Calculated properties

δ-TiCu by PBEsol => elastic constant C33 204.1 GPa, elastic constant C44 90.08 GPa, νH 0.388 [experiment: TiCu (amorphous): Poisson's ratio 0.36 (293 K)]
Mg1 Se3 Y2 (#139) by PBEsol => elastic constant C33 151.4 GPa, elastic constant C44 29.33 GPa, νH 0.258, longitudinal sound speed in the polycrystalline material 5.024 km/s, speed of sound (shear waves, polycrystal) 2.869 km/s, θD from elastic constants 337.3 K
As1 Au1 H1 La1 (#156) by PBEsol => elastic constant C33 105.5 GPa, elastic constant C44 56.79 GPa, νH 0.267, longitudinal sound speed in the polycrystalline material 4.028 km/s, speed of sound (shear waves, polycrystal) 2.270 km/s, θD from elastic constants 286.6 K
Nb1 Sn1 Zr1 (#139) by PBEsol => elastic constant C33 241.2 GPa, elastic constant C44 45.84 GPa, νH 0.351
MgPbP2 (I-42d) by PBEsol => elastic constant C33 72.97 GPa, elastic constant C44 31.42 GPa, maximum phonon frequency at Γ (simulation cell) 354.5 1/cm, νH 0.319, longitudinal sound speed in the polycrystalline material 4.215 km/s, speed of sound (shear waves, polycrystal) 2.175 km/s
Al1 Hf2 In1 (#123) by PBEsol => elastic constant C33 177.8 GPa, elastic constant C44 81.27 GPa, νH 0.292, longitudinal sound speed in the polycrystalline material 4.175 km/s, speed of sound (shear waves, polycrystal) 2.264 km/s, θD from elastic constants 279.3 K
Pt7 Rh4 Ru1 (#164) by PBEsol => elastic constant C33 483.6 GPa, elastic constant C44 104.2 GPa, νH 0.329
Ba1 Ga2 Ni2 (#139) by PBEsol => elastic constant C33 84.06 GPa, elastic constant C44 35.54 GPa, νH 0.369, longitudinal sound speed in the polycrystalline material 3.579 km/s, speed of sound (shear waves, polycrystal) 1.629 km/s, θD from elastic constants 207.3 K
Ga1 Mg8 (#139) by PBEsol => elastic constant C33 55.09 GPa, elastic constant C44 24.02 GPa, νH 0.296, longitudinal sound speed in the polycrystalline material 5.333 km/s, speed of sound (shear waves, polycrystal) 2.869 km/s, θD from elastic constants 343.0 K
B2 Cr3 (#127) by PBEsol => elastic constant C33 547.3 GPa, elastic constant C44 238.5 GPa, νH 0.224, longitudinal sound speed in the polycrystalline material 9.493 km/s, speed of sound (shear waves, polycrystal) 5.661 km/s, θD from elastic constants 907.2 K
Pd4 W1 (#87) by PBEsol => elastic constant C33 334.5 GPa, elastic constant C44 133.7 GPa, νH 0.327, longitudinal sound speed in the polycrystalline material 5.180 km/s, speed of sound (shear waves, polycrystal) 2.629 km/s, θD from elastic constants 359.5 K
Ba1 Cl1 Sb1 Sr1 (#160) by HSE06 => elastic constant C33 24.62 GPa, elastic constant C44 8.71 GPa, νH 0.365, longitudinal sound speed in the polycrystalline material 2.695 km/s, speed of sound (shear waves, polycrystal) 1.244 km/s, θD from elastic constants 124.1 K